Computed values

crystal & space group & theory & result \\
\hline
SnSi5 & #10 & DFT-PBEsol & highest zone-center phonon frequency of the computed cell 491.6 cm^-1 \\
Pb4SnTeS4 & Cm & MACE-MPA-0 (machine-learned potential) & highest zone-center phonon frequency of the computed cell 212.0 cm^-1; E_mix (ref. Pb4SnTe5 and Pb4SnS5, both C2/m) 15.44 meV per atom \\